{"formula": "the reaction (CH3)3CNH2* → CH3C(CH2)(CH3)NH2* + H* on Ru(0001) precovered with 2.5 acac per nm²", "case": "1.59 nm² cell, acac: acetylacetonate", "xc": "harmonic transition-state theory on r2SCAN+rVV10//rev-vdW-DF2", "remark": "the same calculation in rev-vdW-DF2 missed its lab check on clean surfaces' barriers; any barrier to entering the layer is left out; may be too fast, as any rise to the separated fragments isn't counted", "log10 of the reactive sticking coefficient at 300 °C, neglecting site blocking by the layer": -0.6}
{"formula": "the reaction Rh(Me-amd)(CO)2* → Rh(Me-amd)(CO)* + CO* on Rh(111) precovered with 7.6 CO per nm²", "case": "1.57 nm² cell, Me-amd: N,N'-dimethylacetamidinate", "xc": "harmonic transition-state theory on optB88-vdW//rev-vdW-DF2", "remark": "the same calculation in rev-vdW-DF2 missed its lab check on clean surfaces' barriers; any barrier to entering the layer is left out; may be too fast, as any rise to the separated fragments isn't counted", "log10 of the reactive sticking coefficient at 300 °C, neglecting site blocking by the layer": 0.0}